First-principles data

crystal; case; method; remark; vacuum level difference between the polar faces (positive minus negative) [eV]
slab model of the orthorhombic Pca21 ZrO2 (101) surface (free-standing, 8 cation layers); polarization along c, 1 NH2⁻ adsorbed on the positive surface and 1 H⁺ on the negative surface per 37 Å² cell; LDA on r2SCAN+rVV10 geometries; "not checked against measurements; sensitive to the arrangement of H"; 0.10
slab model of the orthorhombic Pca21 HfO2 (001) surface (free-standing, 6 cation layers); polar axis c, with 2 × (OH⁻ added on the positive face and H⁺ added on the negative face) per 26 Å² cell, faces named by its polarization as cut; HSE06 on r2SCAN+rVV10 geometries; "not checked against measurements; the film left that phase as it relaxed, and what it became depends on the search; sensitive to the arrangement of H"; 0.00
a free-standing (111) film of 6 cation layers cut from polar orthorhombic (Pca21) Hf0.5Zr0.5O2; polar axis c, Hf and Zr in alternate planes, 1×2 cell, with 2 × (OH⁻ added on the positive face and H⁺ added on the negative face) per 91 Å² cell; PBEsol on r2SCAN+rVV10 geometries; "not checked against measurements; sensitive to the arrangement of H"; 0.59